1. polar orthorhombic HfO2 (Pca21), Y on the Hf site neighboring Sr on the Hf site (Y_Hf–Sr_Hf), charge 0, spin 1/2, about C1 symmetry, nucleus: Hf with 7 O at 2.06 to 2.27 Å, 2.1 Å from the atom with the most spin: r2SCAN on HSE06 geometries (remark: a lower, rearranged state exists; the electron may be partly the host's own) spin-up minus spin-down electron count in the atom's Voronoi cell -0.012 electrons